When the reaction SiH2(g) + H* → SiH3* (insertion in a surface bond) at a surface N atom on H-precovered GaN(000-1) (three-quarters of the surface atoms H-terminated, A = 1.05 nm² per cell) is calculated with transition-state theory on rev-vdW-DF2//r²SCAN+rVV10 (remark: not checked against measurements), the common logarithm of the rate constant in s⁻¹ for the adsorbed reactant to cross the barrier at 700 °C is 0.1, the common logarithm of the rate constant in s⁻¹ for the adsorbed reactant to cross the barrier at 900 °C is 2.5 and the common logarithm of the rate constant in s⁻¹ for the adsorbed reactant to cross the barrier at 1100 °C is 4.2.